Simulation summary

- orthorhombic NbTaB4 [Immm]: PET-OMat-S (machine-learned potential) ΔE relative to the P6/mmm configuration 0.821 meV/atom